* amorphous InGaZnO4, Ga atom (neighbours O at 1.86, 1.88, 1.95, 2.01 and 2.02 Å; nearest metal Zn at 2.79 Å; 2.38 Å from the defect) at an O vacancy (charge +2; the missing O was bonded to 1 In, 2 Ga and 1 Zn; nearest metals In at 2.3 Å, Zn at 2.3 Å, Ga at 2.4 Å, Ga at 2.7 Å and Ga at 2.9 Å): LAK on r²SCAN geometries (remark: such values missed their lab check; a learned potential made the glass; includes a lasting rearrangement of the glass) quadrupole coupling C_Q of ⁷¹Ga 13.1 MHz, field-gradient asymmetry η 0.74